DFT results

We ran RPBE on grain boundary diffusion of Cr along the Σ5 (310)[001] symmetric tilt grain boundary in fcc Au (remark: the same calculation in r2SCAN missed its lab check; may depend on the cell's width; metastable, as the host can rebuild around the defect) and found that its activation energy difference relative to bulk diffusion, along the easiest direction is -0.37 eV and its activation energy in the easiest direction minus the bulk value, plus the segregation energy is -0.38 eV.

When grain boundary diffusion of Ga along the Σ5 (210)[001] symmetric tilt grain boundary in fcc Al is calculated with PBEsol (remark: the same calculation in r2SCAN missed its lab check; may depend on the cell's width), the activation energy difference relative to bulk diffusion, along the easiest direction is -0.78 eV and the activation energy in the easiest direction minus the bulk value, plus the segregation energy is -0.99 eV.